{"compound": "amorphous InGaZnO4 of low density (4.75 g/cm³)", "system": "O atom (bonded to 1 Ga and 2 Zn at 1.82 to 1.94 Å), defect-free, quenched sample 8", "method": "r²SCAN with semicore states", "remark": "such values missed their lab check; a learned potential made the glass", "oxygen-17 quadrupolar coupling C_Q [MHz]": 3.77}